| compound | space group | case | method | remark | result | experiment |
|---|---|---|---|---|---|---|
| magnesium monosulfide | P6$_{3}$mc | - | DFT (LDA) | doubtful: it includes the strain energy of another functional's geometry | ΔH$_{f}$ -1.44 eV atom⁻¹ | MgS (niningerite, Fm-3m): formation enthalpy -348 kJ/mol, or -1.8 eV/atom (298.15 K) |
| Zn$_{6}$S$_{2}$TeSe$_{3}$ | P1 | - | hybrid DFT (HSE06) | - | ΔH$_{f}$ -0.83 eV atom⁻¹ | - |
| RuIr3Si2 | Pmc21 | Ni substituting for Si (10-fold site), 12.5% Ni | hybrid DFT (HSE06) | - | electronic density of states near the Fermi level (within about 0.4 eV) 0.399 states/eV per atom | - |
| RuPt$_{2}$Au | R$\bar{3}$m | - | PET-OMAD-S (machine-learned potential) | - | incompressibility 243 GPa | - |
| TiTa$_{8}$(110) | I4/mmm | slab thickness = 13.9 Å | DFT (PBEsol) | - | surface energy γ 2.57 J/m^2 | - |
| Tl$_{2}$ZnSnSe$_{4}$ | I$\bar{4}$2m | Bi-for-Zn substitution (BiZn), substitution level 1/4 | hybrid DFT (HSE06) | - | computed maximum gap around the Fermi energy 1.198 eV; computed highest occupied to lowest unoccupied eigenvalue gap 0.000 eV | - |
| Ti$_{4}$Co$_{7}$Ge$_{3}$Si$_{3}$ | R3m | Cu-for-Co substitution (CuCo) (12-fold site), substitution level 1/14 | DFT (r2SCAN) | - | unit-cell parameter a 10.63 Å; lattice constant c 6.530 Å; average nearest-neighbor distance at the 12-coordinate dopant site 2.576 Å; volume change per atom 0.567 % | - |
| Mg$_{4}$Pd$_{3}$In | P4/mmm | Tl-for-In substitution (TlIn), 12.5% Tl-doped | DFT (r2SCAN) | - | unit-cell parameter a 4.493 Å; lattice constant c 6.785 Å; average nearest-neighbor distance at the 12-coordinate dopant site 3.020 Å; volume change per atom 0.133 % | - |
| ditellurium bromide | Pnma | Sb-for-Te substitution (SbTe) (site 1 of 4), substitution level 1/32 | r²SCAN+D3(BJ) | - | unit-cell parameter a 14.84 Å; lattice constant b 4.020 Å; lattice constant c 13.34 Å; average nearest-neighbor distance at the 4-coordinate dopant site 2.910 Å; volume change per atom -1.199 % | - |
| MoMnIrSi(110) | F$\bar{4}$3m | slab thickness = 4.2 Å | TM | doubtful: it includes the strain energy of another functional's geometry | surface energy γ 2.74 J/m^2 | - |
| Cd$_{3}$Zn$_{4}$S$_{4}$Se$_{3}$ | R3m | neutral Se vacancy (VSe) (site 1 of 3), supercell of 42 atoms | DFT (r2SCAN) | - | computed maximum gap around the Fermi energy 1.471 eV; computed highest occupied to lowest unoccupied eigenvalue gap 1.471 eV | - |
| Ti4MoC4N | R-3m | S substituting for N, 1 in 4 | r²SCAN+D3(BJ)-ATM | - | substitutional energy 2.37 eV | - |
| Ti$_{4}$GaGeN$_{2}$ | P$\bar{6}$m2 | - | DFT (r2SCAN) | - | volume per atom 12.8 Å^3/atom | - |
| Co3AgCu3 | R3m | - | DFT (r2SCAN) | - | volume per atom 12.1 Å^3/atom | - |
| Ti4SnN2O | P-6m2 | (11-20) surface, 6.1 Å film | HISS | doubtful: it includes the strain energy of another functional's geometry | surface energy γ 1.85 J/m^2 | - |
| Bi$_{4}$V$_{2}$O$_{11}$ | P$\bar{1}$ | neutral vanadium antisite on the Bi site (site 2 of 2), 34-atom supercell, referenced to the pure elements | hybrid DFT (HSE06) | - | formation energy -3.09 eV | - |
| In$_{2}$GaAlP$_{4}$ | Amm2 | neutral Ga interstitial (Ga$_\text{i}$), 32-atom supercell, referenced to the pure elements | hybrid DFT (HSE06) | doubtful: it includes the strain energy of another functional's geometry | formation energy 3.86 eV | - |
| Mg$_{2}$YAs$_{2}$(10$\bar{1}$1) | P$\bar{3}$m1 | slab thickness = 13.1 Å | BEEF-vdW | - | computed VBM–CBM gap 0.00 eV | - |
| Hf$_{5}$PtZn$_{4}$(101) | P4/mmm | slab thickness = 9.7 Å | r²SCAN+D3(BJ)-ATM+SOC | - | electronic density of states near the Fermi level (within about 0.2 eV) 0.740 states/eV per atom | - |
| Ba$_{4}$NiSbO$_{8}$ | P2/m | Sr-for-Ba substitution (SrBa) (site 2 of 2), substitution level 1/8 | DFT (PBEsol) | doubtful: it relaxed to a cell whose proportions differ from the given one's by over 8% | total magnetization of the cell 1.784 μB; largest single-site spin moment (m$_{max}$) 0.715 μB | - |
| YZrMo4 | F-43m | - | vdW-DF-cx | - | electronic density of states near the Fermi level (within about 0.4 eV) 0.908 states/eV per atom | - |
| wurtz-stannite Cu$_{2}$CdSiS$_{4}$ | - | Ta-for-Cu substitution (TaCu), substitution level 1/8 | DFT (r2SCAN) | - | computed maximum gap around the Fermi energy 0.878 eV; computed highest occupied to lowest unoccupied eigenvalue gap 0.000 eV | undoped Cu2CdSiS4 (orthorhombic, Pmn21): band gap 2.45 eV |
| Sr2BaCd3Pb2Te8 | C2/m | - | hybrid DFT (HSE06) | doubtful: it includes the strain energy of another functional's geometry | E$_{mix}$ (ref. SrBa$_{2}$PbTe$_{4}$ and SrCd$_{2}$PbTe$_{4}$, both P2/m) 36.34 meV per atom | - |
| AlB$_{3}$P$_{4}$ | R3m | - | hybrid DFT (HSE06) | - | computed maximum gap around the Fermi energy 0.562 eV; computed highest occupied to lowest unoccupied eigenvalue gap 0.562 eV | - |
| MgZnS2 | Pnma | (100) surface, 9.4 Å film | DFT (PBEsol) | - | surface energy γ 0.40 J/m^2 | - |
| InSb$_{5}$Te$_{9}$ | Cm | 2D sheet, 1-layer | rVV10 | doubtful | electron affinity (EA) 4.77 eV | - |
| Sr$_{2}$Ni$_{4}$GeSi | P$\bar{3}$m1 | - | PET-OMat-S (machine-learned potential) | - | Voigt–Reuss–Hill shear modulus 31.04 GPa; Hill Young's modulus E$_{H}$ 81.77 GPa; elastic tensor component C$_{11}$ 176.8 GPa; elastic tensor component C$_{12}$ 82.29 GPa; elastic tensor component C$_{13}$ 24.22 GPa; elastic tensor component C$_{33}$ 103.2 GPa | - |
| Ti2MoGa2 | P4/mbm | (101) surface, 12.1 Å film | vdW-DF-cx | - | work function Φ 3.72 eV | - |
| Si4C | Imm2 | Bi substituting for Si (site 2 of 5), 1 in 40 | PET-OMAD-S (machine-learned potential) | - | substitutional energy 3.07 eV | - |
| TiGeO4 | C2/m | (100) surface, 4.7 Å film | hybrid DFT (HSE06) | - | electron affinity (EA) 3.73 eV | - |
| Mg$_{3}$Y$_{3}$Hg$_{3}$Tl$_{2}$In | Imm2 | - | DFT (PBEsol) | - | electronic density of states near the Fermi level (within about 0.4 eV) 0.327 states/eV per atom; E$_{mix}$ (ref. MgYHgTl and MgYHgIn, both F$\bar{4}$3m) -0.196 meV per atom | - |
| Ti$_{2}$SnO$_{6}$ | P$\bar{3}$1m | - | hybrid DFT (HSE06) | - | computed maximum gap around the Fermi energy 3.472 eV; computed highest occupied to lowest unoccupied eigenvalue gap 3.472 eV | - |